Calculated properties

formula, symmetry, system, theory, result
In5Sb4Bi, "R3m, no. 160", +1.6% biaxial strain in the (0001) plane, PET-OMat-S+D3(BJ) (machine-learned potential), mean atomic volume 36.5 Å³/atom
BaSr2Hf3O9, P-3m1, -, SevenNet-l3i5 (machine-learned potential), bulk modulus B 162 GPa